r2SCAN on r2SCAN+rVV10 geometries predicts that a surface Hf atom (bonded to 4 F and 4 O; 2.2 Å below the adsorbate-free surface's top heavy atom) beside intact adsorbed W(CO)6 on F-terminated m-HfO2(-111) (18.3 F nm⁻²) (θ = 0.76 nm⁻²) (remark: the surface is metastable, as it has a lower form; a bond of the surface opens) has a Bader charge of Hf (ground state) of 2.73 e.